With ωB97M-V//ωB97X-D3(BJ), we obtain for the gas-phase dissociative electron attachment e⁻ + SiH2(OMe)2 → SiH(OMe)2⁻ + H (remark: not checked against measurements) a thermochemical threshold energy at 0 K of 2.68 eV.

Calculations on the gas-phase dissociative ionization e⁻ + MoCp2Cl → MoCpCl + Cp⁺ + 2 e⁻ with ωB97M-V//ωB97X-D3(BJ) (remark: not checked against measurements) yield a thermochemical threshold energy at 0 K of 11.93 eV.

With PBE0-D3(BJ)//ωB97X-D3(BJ), we obtain for loss of a neutral Rh atom on electron ionization of gaseous Rh(NO) to leave NO⁺ and 2 free electrons (remark: not checked against measurements; a ground state's spin is unsure; an atom's spin-orbit lowering may be too small) a thermochemical threshold energy at 0 K of 12.00 eV.

With PBE0-D3(BJ)//ωB97X-D3(BJ), we obtain for the gas-phase DI channel e⁻ + IrOBr → 2e⁻ + IrBr⁺ + O (remark: not checked against measurements) a thermochemical threshold energy at 0 K of 13.77 eV.

Calculations on the gas-phase dissociative electron attachment e⁻ + Sn(NH2) → Sn⁻ + NH2 with CCSD(T)//ωB97X-D3(BJ) (remark: not checked against measurements) yield a thermochemical threshold energy at 0 K of 1.77 eV.

With r²SCAN-D4//ωB97X-D3(BJ), we obtain for gas-phase ZrCl3⁺ production via e⁻ + ZrCl3(OSiH3) → ZrCl3⁺ + SiH3O + 2e⁻ (remark: not checked against measurements) a thermochemical threshold energy at 0 K of 13.31 eV.

Calculations on the gas-phase electron-impact dissociative ionization TiCl3(NH3) + e⁻ → NH3⁺ + TiCl3 + 2e⁻ with PBE0-D3(BJ)//ωB97X-D3(BJ) (remark: not checked against measurements) yield a thermochemical threshold energy at 0 K of 11.28 eV.

With CCSD(T)//ωB97X-D3(BJ), we obtain for the gas-phase dissociative ionization e⁻ + InH(OtBu) → In(OtBu) + H⁺ + 2 e⁻ (remark: not checked against measurements) a thermochemical threshold energy at 0 K of 14.43 eV.

With B2GP-PLYP-D3(BJ)//ωB97X-D3(BJ), we obtain for the gas-phase ion-pair formation e⁻ + In(OEt) → In⁺ + OEt⁻ + e⁻ (remark: not checked against measurements) a thermochemical threshold energy at 0 K of 7.61 eV.

With CCSD(T)//ωB97X-D3(BJ), we obtain for the dissociative attachment process e + AsH2Cl → Cl + AsH2⁻ in the gas phase (remark: not checked against measurements) a thermochemical threshold energy at 0 K of 1.85 eV.

With B2GP-PLYP-D3(BJ)//ωB97X-D3(BJ), we obtain for the gas-phase dissociative ionization e⁻ + SiMe(NEt2) → Si(NEt2) + CH3⁺ + 2 e⁻ (remark: not checked against measurements) a thermochemical threshold energy at 0 K of 12.76 eV.

With B2GP-PLYP-D3(BJ)//ωB97X-D3(BJ), we obtain for the gas-phase DI channel e⁻ + RuHF3 → 2e⁻ + RuHF2⁺ + F (remark: not checked against measurements; a ground state's spin is unsure) a thermochemical threshold energy at 0 K of 13.69 eV.

Calculations on the gas-phase dissociative ionization e⁻ + NiMe2 → NiMe⁺ + CH3 + 2 e⁻ with CCSD(T)//ωB97X-D3(BJ) (remark: not checked against measurements; a ground state's spin is unsure) yield a thermochemical threshold energy at 0 K of 9.92 eV.

With ωB97M-V//ωB97X-D3(BJ), we obtain for the gas-phase ion-pair formation e⁻ + V(NMe2) → V⁺ + NMe2⁻ + e⁻ (remark: not checked against measurements; unsure, as CCSD(T) disagrees) a thermochemical threshold energy at 0 K of 8.94 eV.

Calculations on the gas-phase dissociative ionization e⁻ + GaMe2(iPr) → GaMe2 + iPr⁺ + 2 e⁻ with r²SCAN-D4//ωB97X-D3(BJ) (remark: not checked against measurements) yield a thermochemical threshold energy at 0 K of 9.95 eV.

With r²SCAN-D4//ωB97X-D3(BJ), we obtain for the gas-phase ion-pair formation e⁻ + BH(OtBu) → BH⁻ + OtBu⁺ (rearranged) + e⁻ (remark: not checked against measurements) a thermochemical threshold energy at 0 K of 10.88 eV.

Calculations on the gas-phase ion-pair formation e⁻ + GaH2(OEt) → GaH(OEt)⁺ + H⁻ + e⁻ with B2GP-PLYP-D3(BJ)//ωB97X-D3(BJ) (remark: not checked against measurements) yield a thermochemical threshold energy at 0 K of 9.65 eV.

With B2GP-PLYP-D3(BJ)//ωB97X-D3(BJ), we obtain for the gas-phase dissociative electron attachment e⁻ + PhEt → CH2Ph + CH3⁻ (parent molecule: ethylbenzene) (remark: not checked against measurements; spin-contaminated) a thermochemical threshold energy at 0 K of 3.40 eV.

With ωB97M-V//ωB97X-D3(BJ), we obtain for the dissociation of an isolated PH2Br molecule into PHBr and H⁻ upon capture of a free electron (remark: not checked against measurements) a thermochemical threshold energy at 0 K of 2.52 eV.

With B2GP-PLYP-D3(BJ)//ωB97X-D3(BJ), we obtain for the gas-phase dissociative ionization e⁻ + SiH(OEt)2 → SiH(OEt)⁺ + OEt + 2 e⁻ (remark: not checked against measurements; a structure keeps a stray imaginary mode) a thermochemical threshold energy at 0 K of 11.52 eV.

Calculations on the gas-phase dissociative ionization e⁻ + TiOI → TiI + O⁺ + 2 e⁻ with ωB97M-V//ωB97X-D3(BJ) (remark: not checked against measurements) yield a thermochemical threshold energy at 0 K of 20.74 eV.

With ωB97M-V//ωB97X-D3(BJ), we obtain for the gas-phase dissociative electron attachment e⁻ + ZnEt(OSiH3) → Zn(OSiH3) + C2H5⁻ (remark: not checked against measurements) a thermochemical threshold energy at 0 K of 3.27 eV.

With ωB97M-V//ωB97X-D3(BJ), we obtain for the gas-phase dissociative electron attachment e⁻ + MoF3Cl2 → MoF3Cl⁻ + Cl (remark: not checked against measurements) a thermochemical threshold energy at 0 K of -0.19 eV.

With B2GP-PLYP-D3(BJ)//ωB97X-D3(BJ), we obtain for the gas-phase ion-pair formation e⁻ + GeMe3(NHtBu) → GeMe3⁻ + NHtBu⁺ (rearranged) + e⁻ (remark: not checked against measurements) a thermochemical threshold energy at 0 K of 7.32 eV.

Calculations on free-electron attachment to gas-phase Ga(NH3) producing the atomic gallium anion and neutral NH3 with B2GP-PLYP-D3(BJ)//ωB97X-D3(BJ) (remark: not checked against measurements; an atom's spin-orbit lowering may be too small) yield a thermochemical threshold energy at 0 K of 0.18 eV.

Calculations on the gas-phase dissociative electron attachment e⁻ + TiF(NMe2) → TiF + NMe2⁻ with CCSD(T)//ωB97X-D3(BJ) (remark: not checked against measurements) yield a thermochemical threshold energy at 0 K of 3.28 eV.

Calculations on the gas-phase ion-pair formation e⁻ + Si(tBu)F2 → SiF2⁻ + tBu⁺ + e⁻ with B2GP-PLYP-D3(BJ)//ωB97X-D3(BJ) (remark: not checked against measurements) yield a thermochemical threshold energy at 0 K of 7.87 eV.

Calculations on the gas-phase dissociative ionization e⁻ + ZrCl2(OMe)2 → ZrCl2(OMe)⁺ + OCH3 + 2 e⁻ with ωB97M-V//ωB97X-D3(BJ) (remark: not checked against measurements) yield a thermochemical threshold energy at 0 K of 12.04 eV.

Calculations on the dissociation of an isolated IrHCl3 molecule into IrHCl2 and Cl⁻ upon capture of a free electron with PBE0-D3(BJ)//ωB97X-D3(BJ) (remark: not checked against measurements) yield a thermochemical threshold energy at 0 K of -1.06 eV.

Calculations on the Pb⁺ + O + 2e⁻ channel of gas-phase PbO electron ionization with PBE0-D3(BJ)//ωB97X-D3(BJ) (remark: not checked against measurements) yield a thermochemical threshold energy at 0 K of 10.85 eV.

With B2GP-PLYP-D3(BJ)//ωB97X-D3(BJ), we obtain for the dissociative attachment process e + SiH4 → H + SiH3⁻ in the gas phase (remark: not checked against measurements) a thermochemical threshold energy at 0 K of 2.57 eV.

With PBE0-D3(BJ)//ωB97X-D3(BJ), we obtain for electron-impact ion-pair formation from gas-phase RuF(OH) giving Ru(OH)⁺ and F⁻ (remark: not checked against measurements) a thermochemical threshold energy at 0 K of 9.48 eV.